Computed values

r²SCAN+rVV10 gives MgRb2GeCl6 (space group Fm-3m) an effective mass of electrons of 0.46 mₑ.
r²SCAN+rVV10 predicts that C9H6N12S4Zn4 (space group R3m) has an effective mass of electrons of 2.50 mₑ.
r²SCAN+rVV10 predicts that Al4InAgSe8 (space group C2) has an effective mass of electrons of 0.25 mₑ.
r²SCAN+rVV10 gives CuBaRbCl4 (space group P21/m) an effective mass of electrons of 0.47 mₑ.
r2SCAN gives Np2BaCsO7 (space group P4/mmm) an effective mass of electrons of 3.00 mₑ.
r2SCAN gives Li3SbS4 (space group I-42m) an effective mass of electrons of 1.10 mₑ.
r²SCAN+rVV10 predicts that PdPrI (space group P-3m1) has an effective mass of electrons of 2.30 mₑ.
r²SCAN+rVV10 gives C14H20N2S2 (space group P21/c) an effective mass of electrons of 4.10 mₑ.
r²SCAN+rVV10 gives Tl2Y2TiS6 (space group C2/m) an effective mass of electrons of 2.40 mₑ.
r²SCAN+rVV10 predicts that C19H16BrNO (space group P21) has an effective mass of electrons of 4.80 mₑ.
r2SCAN predicts that SrDyIO6 (space group P-31c) has an effective mass of electrons of 0.71 mₑ.
r²SCAN+rVV10 predicts that ZrAu3LiTe4 (space group P-43m) has an effective mass of electrons of 0.21 mₑ.
r²SCAN+rVV10 predicts that Li2SnGeSe4 (space group Cm) has an effective mass of electrons of 0.47 mₑ.
r2SCAN gives CuSrSF (space group P4/nmm) an effective mass of electrons of 0.37 mₑ.
r²SCAN+U gives Mn2PbCaF8 (space group Cmmm) an effective mass of electrons of 1.10 mₑ.
r²SCAN+U gives Sr2La2MgMnO8 (space group C2/m) an effective mass of electrons of 0.73 mₑ.
r²SCAN+rVV10 gives VO2F (space group Pbcm) an effective mass of electrons of 7.00 mₑ.
r²SCAN+rVV10 predicts that CeAg2NaCl8 (space group P2/m) has an effective mass of electrons of 6.50 mₑ.
r2SCAN gives Sc2SnSe4 (space group Cmcm) an effective mass of electrons of 0.65 mₑ.
r2SCAN gives Pu2BiK3O9 (space group Cm) an effective mass of electrons of 11.00 mₑ.
r2SCAN gives CaSiO3 (space group C2/m) an effective mass of electrons of 0.50 mₑ.
r²SCAN+U predicts that IrCrAlO6 (space group P42nm) has an effective mass of electrons of 2.90 mₑ.
r2SCAN gives YCoC6N6 (space group P63/mmc) an effective mass of electrons of 1.70 mₑ.
r²SCAN+rVV10 predicts that ZrCaCl6 (space group P-31c) has an effective mass of electrons of 7.50 mₑ.
r²SCAN+U+rVV10 predicts that CoTl3Rb3Br8 (space group R-3m) has an effective mass of electrons of 31.00 mₑ.
r²SCAN+rVV10 predicts that PuRbTe4 (space group P4/nbm) has an effective mass of electrons of 5.70 mₑ.
r²SCAN+U gives MnMg14CaO16 (space group Pmmm) an effective mass of electrons of 0.37 mₑ.
r²SCAN+rVV10 predicts that AuRbBr6 (space group P-1) has an effective mass of electrons of 1.10 mₑ.
r2SCAN gives Y3CmV4O16 (space group C222) an effective mass of electrons of 1.20 mₑ.
r2SCAN predicts that CdSbO2Cl (space group P21/m) has an effective mass of electrons of 0.76 mₑ.
r²SCAN+rVV10 gives SnNpHgI6 (space group P312) an effective mass of electrons of 12.00 mₑ.
r2SCAN predicts that PdBi2Li8O10 (space group C2/m) has an effective mass of electrons of 0.99 mₑ.